Relaxed structures from a DFT study of the reaction HCOOH* → CHOH* + O* on Mo(321) precovered with 6.3 Br per nm²

They can include metastable forms and reference structures, such as a clean host or a free molecule. Learned potentials proposed many of the starting structures, and made any amorphous part.

A slab (Br7Mo66), relaxed in rev-vdW-DF2 with the first 30 atoms held:
73
Lattice="9.9571 0 0 -1.9914 11.1768 0 0 0 25" pbc="T T F"
Mo 0 0 6
Mo 7.966 1.863 6
Mo 5.974 3.726 6
Mo 3.983 5.588 6
Mo 1.991 7.451 6
Mo 0 9.314 6
Mo 2.987 0.532 6.841
Mo 0.996 2.395 6.841
Mo 8.961 4.258 6.841
Mo 6.97 6.121 6.841
Mo 4.978 7.983 6.841
Mo 2.987 9.846 6.841
Mo 5.974 1.065 7.683
Mo 3.983 2.927 7.683
Mo 1.991 4.79 7.683
Mo 0 6.653 7.683
Mo 7.966 8.516 7.683
Mo 5.974 10.379 7.683
Mo 8.961 1.597 8.525
Mo 6.97 3.46 8.525
Mo 4.978 5.322 8.525
Mo 2.987 7.185 8.525
Mo 0.996 9.048 8.525
Mo -0.996 10.911 8.525
Mo 3.983 0.266 9.366
Mo 1.991 2.129 9.366
Mo 0 3.992 9.366
Mo 7.966 5.854 9.366
Mo 5.974 7.717 9.366
Mo 3.983 9.58 9.366
Mo 6.99 0.797 10.223
Mo 4.995 2.666 10.209
Mo 3.007 4.533 10.232
Mo 1.015 6.383 10.211
Mo -0.969 8.246 10.229
Mo 6.993 10.116 10.205
Mo 7.989 3.174 11.03
Mo 0.034 10.628 11.028
Mo 0.041 1.315 11.062
Mo 6.01 5.04 11.076
Mo 4.017 6.913 11.076
Mo 2.04 8.758 11.066
Mo 4.988 0.011 11.851
Mo 3.004 1.849 11.907
Mo 0.996 3.731 11.862
Mo -0.977 5.589 11.926
Mo 6.995 7.445 11.852
Mo 5.017 9.3 11.915
Mo 7.998 0.506 12.736
Mo 3.999 4.195 12.723
Mo 0.028 7.99 12.74
Mo 5.97 2.343 12.781
Mo 1.979 6.059 12.8
Mo 7.995 9.809 12.755
Mo 1.007 1.091 13.446
Mo 8.965 2.935 13.484
Mo 6.986 4.759 13.472
Mo 3.037 8.645 13.489
Mo 1.022 10.397 13.481
Mo 4.995 6.636 13.57
Mo 3.994 1.588 14.316
Mo 1.919 3.402 14.319
Mo 0.006 5.304 14.308
Mo 7.89 7.234 14.302
Mo 6.073 9.033 14.288
Mo 3.97 10.9 14.334
Br 2.943 6.807 15.284
Br 6.245 5.65 15.83
Br -0.214 3.248 16.053
Br 1.797 10.717 16.052
Br -0.393 7.016 16.291
Br 3.516 3.124 16.37
Br 5.492 10.303 16.429
